Computed values

Q: What does GGA-PBEsol give for Co diffusion along the Σ13 (510)[001] symmetric tilt grain boundary in fcc Cu (remark: the same calculation in r2SCAN missed its lab check)?
A: The Em of the substitutional Co–Cu vacancy pair along [001] is 0.91 eV, the Em of the substitutional Co–Cu vacancy pair along [15̄0] is 1.45 eV, the migration energy of the Co interstitial or interstitialcy along [001] is 0.31 eV and the migration energy of the Co interstitial or interstitialcy along [15̄0] is 1.81 eV.